Simulation summary

Q: What does r²SCAN+U give for LiV4O8 [C2/m]?
A: The theoretical density is 4.00 g/cm³, the signed distance to the hull of all other phases (positive above) is 55 meV per atom and the D(E$_{F}$) is 0.09 per eV per atom.

Q: What does r²SCAN+U give for scheelite-type CeGeO$_{4}$?
A: The theoretical density is 6.35 g/cm³ and the signed distance to the hull of all other phases (positive above) is 22 meV per atom.

Q: What does DFT-PBE give for PbCuF$_{8}$ [P$\bar{1}$]?
A: The theoretical density is 4.24 g/cm³, the signed distance to the hull of all other phases (positive above) is 47 meV per atom and the energy of cohesion is 2.97 eV/atom.

Q: What does DFT-r2SCAN give for CsCu$_{2}$F$_{7}$ [Pmc2$_{1}$]?
A: The theoretical density is 4.61 g/cm³, the signed distance to the hull of all other phases (positive above) is 14 meV per atom and the energy of cohesion is 3.44 eV/atom.